{"formula": "ordered W₀.₅Mo₀.₅Rh₃", "sg": "P-6m2, no. 187", "xc": "r²SCAN", "electrical resistivity at 300 K [uOhm cm]": 21.1}